Computed values

crystal; symmetry; system; functional; density of states within about 0.4 eV of the Fermi level [states/eV per atom]
InB4P5; Imm2; Si substituting for In, 1 in 5; r2SCAN+SOC; 0.095
D019 WIr3; -; -; r2SCAN+SOC; 0.565